{"compound": "the sublimation 1/2 Ti2(C7H17N2O)4O2(s) → TiC14H34N4O3(g) (C7H17N2O has SMILES CN(C)CC([O-])CN(C)C)", "system": "molecular crystal, space group C2/c, 2 formula units per primitive cell, an ordered model of a disordered crystal", "method": "rev-vdW-DF2", "remark": "this method missed its lab check on differences between like compounds; this functional's sublimation energies depend on the pseudopotentials", "electronic sublimation energy (no vibrational corrections) [kJ mol⁻¹]": 207.6, "ΔH_subl at 298 K (est., static energy less 2RT) [kJ mol⁻¹]": 202.6}
{"compound": "solid V(C5H5)2F", "system": "molecular crystal, space group P2/c, 4 formula units per primitive cell", "method": "PBE0-D4//rev-vdW-DF2", "remark": "the same calculation in rev-vdW-DF2 missed its lab check on differences between like compounds", "electronic sublimation energy (no vibrational corrections) [kJ mol⁻¹]": 98.5, "ΔH_subl at T = 298 K [kJ mol⁻¹]": 92.1, "DFT-D4 dispersion term in the electronic sublimation energy [kJ mol⁻¹]": 76.2}
{"compound": "volatilization of 2 formula units of crystalline CdBr2 as one Cd2Br4 molecule", "system": "layered P63mc structure, 2 f.u. per primitive cell", "method": "PBE0-D4//rev-vdW-DF2", "remark": "the same calculation in rev-vdW-DF2 missed its lab check on differences between like compounds", "electronic sublimation energy (no vibrational corrections) [kJ mol⁻¹]": 253.7, "ΔH_subl at T = 298 K [kJ mol⁻¹]": 248.9}
{"compound": "solid Mn(C7H11)(PMe3)(CO)2 (C7H11 has SMILES C=C(C)[CH-]C(=C)C)", "system": "crystal of discrete molecules packed in Pnma, primitive cell of 4 f.u.", "method": "PBE0-D4//rev-vdW-DF2", "remark": "the same calculation in rev-vdW-DF2 missed its lab check on differences between like compounds", "electronic sublimation energy (no vibrational corrections) [kJ mol⁻¹]": 95.3, "ΔH_subl at T = 298 K [kJ mol⁻¹]": 89.1, "DFT-D4 dispersion term in the electronic sublimation energy [kJ mol⁻¹]": 105.9}
{"compound": "sublimation Ag4(C10H17N2)4(s) → Ag4(C10H17N2)4(g) (C10H17N2 has SMILES CC1(C)CC2CC(C)(C)[N-]C2=N1)", "system": "molecular crystal, space group Fddd, 2 formula units per primitive cell, an ordered model of a disordered crystal", "method": "r2SCAN-D4//rev-vdW-DF2", "remark": "the same calculation in rev-vdW-DF2 missed its lab check on differences between like compounds", "electronic sublimation energy (no vibrational corrections) [kJ mol⁻¹]": 199.3, "ΔH_subl at T = 298 K [kJ mol⁻¹]": 194.9, "DFT-D4 dispersion term in the electronic sublimation energy [kJ mol⁻¹]": 158.8}
{"compound": "solid phase of Y(C17H29)(C8H8)", "system": "molecular crystal, space group P21/c, Z = 4 in the primitive cell", "method": "r2SCAN+rVV10//rev-vdW-DF2", "remark": "the same calculation in rev-vdW-DF2 missed its lab check on differences between like compounds", "electronic sublimation energy (no vibrational corrections) [kJ mol⁻¹]": 141.9, "ΔH_subl at 298 K (est., static energy less 2RT) [kJ mol⁻¹]": 137.0}
{"compound": "solid Co(C19H29Si) (C19H29Si has SMILES CC1=C(C)C(C[Si]([c-]2cccc2)(C(C)C)C(C)C)=C1C)", "system": "molecular crystal, space group P21/c, Z = 4 in the primitive cell", "method": "r2SCAN-D4//rev-vdW-DF2", "remark": "the same calculation in rev-vdW-DF2 missed its lab check on differences between like compounds", "electronic sublimation energy (no vibrational corrections) [kJ mol⁻¹]": 105.0, "ΔH_subl at 298 K (est., static energy less 2RT) [kJ mol⁻¹]": 100.0, "DFT-D4 dispersion term in the electronic sublimation energy [kJ mol⁻¹]": 73.7}
{"compound": "solid Al(C9H15N2)2(Me) (C9H15N2 has SMILES CC(C)(C)NCc1ccc[n-]1)", "system": "molecular crystal, space group P21/c, Z = 8 in the primitive cell", "method": "PBE0-D4//rev-vdW-DF2", "remark": "the same calculation in rev-vdW-DF2 missed its lab check on differences between like compounds", "electronic sublimation energy (no vibrational corrections) [kJ mol⁻¹]": 119.9, "ΔH_subl at 298 K (est., static energy less 2RT) [kJ mol⁻¹]": 114.9, "DFT-D4 dispersion term in the electronic sublimation energy [kJ mol⁻¹]": 124.9}
{"compound": "sublimation Na4(C8H6F6NO)4(s) → Na4(C8H6F6NO)4(g) (C8H6F6NO has SMILES C=CCN=C(C=C([O-])C(F)(F)F)C(F)(F)F)", "system": "ordered representation of a disordered molecular crystal, in space group P21/c, primitive cell containing 4 formula units", "method": "rev-vdW-DF2", "remark": "this method missed its lab check on differences between like compounds; this functional's sublimation energies depend on the pseudopotentials", "electronic sublimation energy (no vibrational corrections) [kJ mol⁻¹]": 174.0, "ΔH_subl at 298 K (est., static energy less 2RT) [kJ mol⁻¹]": 169.1, "crystal dissociation energy into unrelaxed monomers [kJ mol⁻¹]": 201.6, "negative of the intramolecular strain energy in the crystal [kJ mol⁻¹]": -27.5}
{"compound": "sublimation Cu2(C6H6F9O3P)4(O2CCF3)2(s) → Cu2(C6H6F9O3P)4(O2CCF3)2(g) (C6H6F9O3P has SMILES FC(F)(F)COP(OCC(F)(F)F)OCC(F)(F)F)", "system": "ordered representation of a disordered molecular crystal, in space group P21/c, primitive cell containing 2 formula units", "method": "rev-vdW-DF2", "remark": "this method missed its lab check on differences between like compounds; this functional's sublimation energies depend on the pseudopotentials", "electronic sublimation energy (no vibrational corrections) [kJ mol⁻¹]": 225.5, "ΔH_subl at T = 298 K [kJ mol⁻¹]": 219.7, "crystal dissociation energy into unrelaxed monomers [kJ mol⁻¹]": 281.8, "negative of the intramolecular strain energy in the crystal [kJ mol⁻¹]": -56.2}
{"compound": "solid MoSn(tBu)2(C5H5)(Me)(CO)3", "system": "molecular crystal, space group C2/c, 4 formula units per primitive cell", "method": "rev-vdW-DF2", "remark": "this method missed its lab check on differences between like compounds; this functional's sublimation energies depend on the pseudopotentials", "electronic sublimation energy (no vibrational corrections) [kJ mol⁻¹]": 123.5, "ΔH_subl at 298 K (est., static energy less 2RT) [kJ mol⁻¹]": 118.5, "crystal dissociation energy into unrelaxed monomers [kJ mol⁻¹]": 125.9, "negative of the intramolecular strain energy in the crystal [kJ mol⁻¹]": -2.4}
{"compound": "solid Lu(C9H19N2)(C5Me5)2 (C9H19N2 has SMILES CCC(=NC(C)C)[N-]C(C)C)", "system": "molecular solid, space group: P21/c, formula units per primitive cell: 4, packing: hypothetical, from the Y analog", "method": "r2SCAN+rVV10//rev-vdW-DF2", "remark": "the same calculation in rev-vdW-DF2 missed its lab check on differences between like compounds", "electronic sublimation energy (no vibrational corrections) [kJ mol⁻¹]": 157.3, "ΔH_subl at 298 K (est., static energy less 2RT) [kJ mol⁻¹]": 152.3}
{"compound": "solid Cr(C10H15N)(CO)3 (C10H15N has SMILES CC(c1ccccc1)N(C)C)", "system": "molecular crystal, space group P212121, 4 formula units per primitive cell", "method": "r2SCAN-D4//rev-vdW-DF2", "remark": "the same calculation in rev-vdW-DF2 missed its lab check on differences between like compounds", "electronic sublimation energy (no vibrational corrections) [kJ mol⁻¹]": 110.1, "ΔH_subl at T = 298 K [kJ mol⁻¹]": 104.5, "DFT-D4 dispersion term in the electronic sublimation energy [kJ mol⁻¹]": 61.2}
{"compound": "sublimation 1/2 Al2(CH2SiMe3)4(OiPr)2(s) → AlC11H29OSi2(g) (CH2SiMe3 has SMILES C[Si](C)(C)[CH2-])", "system": "molecular solid, space group: P-1, formula units per primitive cell: 2, packing: hypothetical, from the In analog", "method": "r2SCAN+rVV10//rev-vdW-DF2", "remark": "the same calculation in rev-vdW-DF2 missed its lab check on differences between like compounds", "electronic sublimation energy (no vibrational corrections) [kJ mol⁻¹]": 204.3, "ΔH_subl at 298 K (est., static energy less 2RT) [kJ mol⁻¹]": 199.4}
{"compound": "solid In(C9H16NO2)3 (C9H16NO2 has SMILES CCOCCN=C(C)C=C(C)[O-])", "system": "molecular crystal, space group P21/c, 4 formula units per primitive cell, hypothetical packing copied from the Ga analogue", "method": "PBE0-D4//rev-vdW-DF2", "remark": "the same calculation in rev-vdW-DF2 missed its lab check on differences between like compounds", "electronic sublimation energy (no vibrational corrections) [kJ mol⁻¹]": 144.0, "ΔH_subl at 298 K (est., static energy less 2RT) [kJ mol⁻¹]": 139.1, "DFT-D4 dispersion term in the electronic sublimation energy [kJ mol⁻¹]": 163.5}
{"compound": "solid Fe(C6H12NS2)3 (C6H12NS2 has SMILES CCN(C(=S)[S-])C(C)C)", "system": "molecular crystal, space group P21/c, Z = 4 in the primitive cell", "method": "r2SCAN+rVV10//rev-vdW-DF2", "remark": "the same calculation in rev-vdW-DF2 missed its lab check on differences between like compounds", "electronic sublimation energy (no vibrational corrections) [kJ mol⁻¹]": 213.8, "ΔH_subl at 298 K (est., static energy less 2RT) [kJ mol⁻¹]": 208.9}